First-principles data

When TiV2O4 (P63mc) is calculated with r2SCAN+U, the calculated density is 4.51 g/cc and the E_hull (compound itself excluded from the hull) is 46 meV atom⁻¹.
In experiments on InSb (F-43m), the density is 5.775 g/cm³ (cubic, 300 K). When zinc-blende InSb (F-43m) is calculated with r2SCAN, the calculated density is 5.58 g/cc, the E_hull (compound itself excluded from the hull) is -234 meV atom⁻¹ and the density of states at the Fermi level is 0.00 per eV per atom.
When RbKLiAlH6 (R-3m) is calculated with r2SCAN, the calculated density is 2.13 g/cc, the E_hull (compound itself excluded from the hull) is 6 meV atom⁻¹ and the cohesive energy per atom is 2.44 eV/atom.
When Ag2GaAlO4 (C2/m) is calculated with r2SCAN, the calculated density is 6.81 g/cc, the E_hull (compound itself excluded from the hull) is 4 meV atom⁻¹ and the cohesive energy per atom is 4.74 eV/atom.
When NbWMn4GaGe (R3m) is calculated with r2SCAN+rVV10, the calculated density is 9.27 g/cc, the E_hull (compound itself excluded from the hull) is 204 meV atom⁻¹, the cohesive energy per atom is 4.57 eV/atom and the density of states at the Fermi level is 0.38 per eV per atom.
We ran r2SCAN+rVV10 on Cd2BiBr (I-42d) (non-spin-polarized) and found that its calculated density is 5.98 g/cc, its cohesive energy per atom is 1.93 eV/atom and its density of states at the Fermi level is 0.007 per eV per atom.
When ScSi2O6 (C2/c) is calculated with r2SCAN, the calculated density is 3.03 g/cc, the E_hull (compound itself excluded from the hull) is 38 meV atom⁻¹ and the cohesive energy per atom is 6.45 eV/atom.
We ran r2SCAN+rVV10 on Sn2SbO6 (C2) and found that its calculated density is 6.85 g/cc, its E_hull (compound itself excluded from the hull) is 14 meV atom⁻¹ and its cohesive energy per atom is 4.79 eV/atom.
When SrMo2O7 (P4/mbm) is calculated with r2SCAN, the calculated density is 3.89 g/cc, the E_hull (compound itself excluded from the hull) is 128 meV atom⁻¹ and the cohesive energy per atom is 5.66 eV/atom.
When BaPtTe2 (Cmcm) is calculated with r2SCAN, the calculated density is 7.10 g/cc, the cohesive energy per atom is 4.15 eV/atom and the density of states at the Fermi level is 0.082 per eV per atom.
When CrNiSi (Cmcm) is calculated with r2SCAN, the calculated density is 6.44 g/cc, the cohesive energy per atom is 4.69 eV/atom and the density of states at the Fermi level is 0.178 per eV per atom.
We ran r2SCAN+U on MnVSiO4 (Pnma) and found that its calculated density is 4.13 g/cc.
We ran r2SCAN on Fe3Pt5 (Ibam) and found that its calculated density is 16.48 g/cc, its E_hull (compound itself excluded from the hull) is 15 meV atom⁻¹, its cohesive energy per atom is 5.60 eV/atom and its density of states at the Fermi level is 0.52 per eV per atom.
When Zr6MnRu3Ga2O2 (Imm2) is calculated with r2SCAN, the calculated density is 8.14 g/cc, the E_hull (compound itself excluded from the hull) is 79 meV atom⁻¹, the cohesive energy per atom is 6.07 eV/atom and the density of states at the Fermi level is 0.57 per eV per atom.
We ran r2SCAN on FeIr (Pm-3m) and found that its calculated density is 15.41 g/cc, its E_hull (compound itself excluded from the hull) is -56 meV atom⁻¹, its cohesive energy per atom is 6.09 eV/atom and its density of states at the Fermi level is 0.24 per eV per atom.
We ran r2SCAN on RbCr3O8 (C2/m) and found that its calculated density is 3.28 g/cc and its cohesive energy per atom is 4.89 eV/atom.
When Zr6O2N (Pnnm) is calculated with r2SCAN, the calculated density is 6.84 g/cc, the E_hull (compound itself excluded from the hull) is 20 meV atom⁻¹, the cohesive energy per atom is 6.72 eV/atom and the density of states at the Fermi level is 0.50 per eV per atom.
We ran r2SCAN on CaRu2O5 (C2/c) and found that its calculated density is 6.18 g/cc, its E_hull (compound itself excluded from the hull) is 84 meV atom⁻¹ and its cohesive energy per atom is 5.27 eV/atom.
We ran r2SCAN on Ag2ZrGa (Pmm2) and found that its calculated density is 8.52 g/cc, its E_hull (compound itself excluded from the hull) is 125 meV atom⁻¹, its cohesive energy per atom is 3.80 eV/atom and its density of states at the Fermi level is 0.49 per eV per atom.
We ran r2SCAN+U on LuCuO3 (Pna2_1) and found that its calculated density is 8.03 g/cc and its E_hull (compound itself excluded from the hull) is 67 meV atom⁻¹.
When Ta3Mo3C (P2_1/m) (non-spin-polarized) is calculated with r2SCAN, the calculated density is 13.09 g/cc, the cohesive energy per atom is 7.17 eV/atom and the density of states at the Fermi level is 0.496 per eV per atom.
We ran r2SCAN on CoZn (P2_1/m) and found that its calculated density is 8.48 g/cc, its cohesive energy per atom is 3.09 eV/atom and its density of states at the Fermi level is 0.494 per eV per atom.
When Rb3SmSb2 (Ibam) (no spin) is calculated with r2SCAN+rVV10, the calculated density is 3.86 g/cc.
When LiMg3Co4Mn8S16 (P-4m2) is calculated with r2SCAN, the calculated density is 3.19 g/cc, the E_hull (compound itself excluded from the hull) is 40 meV atom⁻¹, the cohesive energy per atom is 4.12 eV/atom and the density of states at the Fermi level is 0.14 per eV per atom.